Simulation summary

Formula, Space group, Case, Functional, Remark, Result
geikielite (MgTiO3), No. 148, "In substituting for Ti, 1 out of 8", DFT (LDA), -, net spin magnetic moment per cell 1 μ_B; largest atomic spin magnetic moment 0.159 μ_B
ScZnGaO4, No. 160, "neutral Zn vacancy, supercell size: 28 atoms", vdW-DF-C09, -, net spin magnetic moment per cell 2 μ_B; largest atomic spin magnetic moment 0.492 μ_B
Mg8SiGe3, Pm-3m, "neutral Ge interstitial, 24-atom cell", DFT (LDA), -, net spin magnetic moment per cell 0.051 μ_B; largest atomic spin magnetic moment 0.008 μ_B
Sc6MoO12, No. 148, "Sn substituting for Sc, 1 out of 18", vdW-DF-C09, -, net spin magnetic moment per cell 1 μ_B; largest atomic spin magnetic moment 0.663 μ_B
CoC4N6, Pnnm, "S substituting for N (next to 1 C), 1 in 24", EV93, -, net spin magnetic moment per cell 4.989 μ_B; largest atomic spin magnetic moment 1.568 μ_B
CsBeCl3, No. 12, "Se substituting for Cl (3-fold site), 1 out of 18", DFT-PBEsol, -, net spin magnetic moment per cell 1.003 μ_B; largest atomic spin magnetic moment 0.499 μ_B
La3Mn2Sb3O14, No. 166, "Bi substituting for Sb, 1 out of 6", DFT (r2SCAN), -, net spin magnetic moment per cell 18 μ_B; largest atomic spin magnetic moment 4.389 μ_B
CaPdF4, No. 140, "Sc substituting for Ca, 1 out of 4", DFT-PBEsol, "doubtful: the moment doesn't fit the electron count, so bands are partly filled on this k-mesh", net spin magnetic moment per cell 0.875 μ_B; largest atomic spin magnetic moment 0.202 μ_B
AcCuTeO6, No. 149, "neutral O vacancy, supercell size: 27 atoms", v2-sregTM, -, net spin magnetic moment per cell 3.996 μ_B; largest atomic spin magnetic moment 0.964 μ_B
LiBaP, No. 187, "La substituting for Ba, 1 out of 8", DFT-PBEsol, "doubtful: the moment doesn't fit the electron count, so bands are partly filled on this k-mesh", net spin magnetic moment per cell 0.778 μ_B; largest atomic spin magnetic moment 0.113 μ_B
ilmenite-type ZnTiO3, No. 148, "Mo substituting for Ti, 1 out of 8", DFT (r2SCAN), -, net spin magnetic moment per cell 2 μ_B
ScMnAsO, No. 129, "neutral O vacancy, supercell size: 32 atoms", DFT-PBEsol, doubtful, net spin magnetic moment per cell 12.92 μ_B